Calculated properties

r2SCAN+rVV10, from the optical spectrum predicts that RePt6Cu2 in P-3m1, no. 164 has a free-carrier plasma energy of 6.56 eV.

r2SCAN, from the optical spectrum predicts that Pd2Sb in P63/mmc, no. 194 has a free-carrier plasma energy of 5.68 eV.

r2SCAN, from the optical spectrum gives K2Nb2O5 in P4/mmm, no. 123 a free-carrier plasma energy of 3.96 eV.

r2SCAN, from the optical spectrum predicts that Au5Cd in C2/m, no. 12 has a free-carrier plasma energy of 8.40 eV.

PBE, from the optical spectrum gives Cs2AuC6 in P-3m1, no. 164 (wavelength: 633, thickness: 10) a free-carrier plasma energy of 3.28 eV.

r2SCAN, from the optical spectrum gives Na2LiAu in Cmme, no. 67 a free-carrier plasma energy of 5.48 eV.

PBEsol, from the optical spectrum predicts that MgPd2Sn in Fm-3m (wavelength: 633, thickness: 10) has a free-carrier plasma energy of 7.38 eV.

r2SCAN, from the optical spectrum gives MoBr2F2 in Cmmm, no. 65 a free-carrier plasma energy of 1.67 eV.

r2SCAN, from the optical spectrum predicts that PdPb in P63/mmc has a free-carrier plasma energy of 7.20 eV.

r2SCAN, from the optical spectrum predicts that LiCuSb in R-3m, no. 166 has a free-carrier plasma energy of 5.26 eV.

r2SCAN, from the optical spectrum gives LiAgSb in F-43m a free-carrier plasma energy of 6.13 eV.

r2SCAN, from the optical spectrum predicts that Sc2Cd6SnC in R3m has a free-carrier plasma energy of 4.31 eV.

r2SCAN, from the optical spectrum predicts that B2 CaHg has a free-carrier plasma energy of 6.69 eV.

r2SCAN, from the optical spectrum gives ScNbNi6 in Pmm2, no. 25 a free-carrier plasma energy of 3.17 eV.

r2SCAN, from the optical spectrum gives SrPd2P2 in I4/mmm, no. 139 a free-carrier plasma energy of 4.95 eV.

r2SCAN, from the optical spectrum gives Li2SnSb in Fm-3m a free-carrier plasma energy of 9.15 eV.

r2SCAN, from the optical spectrum predicts that AcTe in P63/mmc, no. 194 has a free-carrier plasma energy of 2.50 eV.

r2SCAN, from the optical spectrum predicts that Zr5ZnSb3 in P63/mcm, no. 193 has a free-carrier plasma energy of 2.57 eV.

r2SCAN+rVV10, from the optical spectrum gives ZrTiRh in I4mm, no. 107 a free-carrier plasma energy of 3.70 eV.

r2SCAN+rVV10, from the optical spectrum gives LiBiSb2 in P4/mmm, no. 123 a free-carrier plasma energy of 9.18 eV.

PBEsol, from the optical spectrum predicts that Th2SbTe in R-3m, no. 166 (wavelength: 800, thickness: 10) has a free-carrier plasma energy of 4.90 eV.

r2SCAN, from the optical spectrum predicts that Sc2Mo3Sn4 in Immm, no. 71 (wavelength: 250, thickness: 10) has a free-carrier plasma energy of 3.00 eV.

PBEsol, from the optical spectrum predicts that CaAuZnP2 in P3m1, no. 156 (wavelength: 633, thickness: 10) has a free-carrier plasma energy of 3.58 eV.

r2SCAN, from the optical spectrum gives SrGaGe in P-6m2, no. 187 a free-carrier plasma energy of 4.47 eV.

r2SCAN, from the optical spectrum predicts that SrPtGe in Pnma, no. 62 has a free-carrier plasma energy of 3.51 eV.

r2SCAN, from the optical spectrum predicts that Y4NbTe5 in I4/m, no. 87 (wavelength: 633, thickness: 10) has a free-carrier plasma energy of 3.56 eV.

r2SCAN, from the optical spectrum gives Ca2HfN2H in P-3m1, no. 164 (wavelength: 1550, thickness: 10) a free-carrier plasma energy of 3.49 eV.

PBEsol, from the optical spectrum predicts that Ca2MgTl3 in P4/mmm, no. 123 (wavelength: 300, thickness: 10) has a free-carrier plasma energy of 6.45 eV.

r2SCAN, from the optical spectrum gives Mg2Cd in I4/mmm, no. 139 a free-carrier plasma energy of 8.37 eV.

r2SCAN, from the optical spectrum gives Mg2CuAl3 in R-3m a free-carrier plasma energy of 7.31 eV.

r2SCAN, from the optical spectrum gives Sc3SnC in Pm-3m, no. 221 a free-carrier plasma energy of 2.99 eV.

r2SCAN, from the optical spectrum gives Sc3IrC4 in Immm, no. 71 a free-carrier plasma energy of 3.69 eV.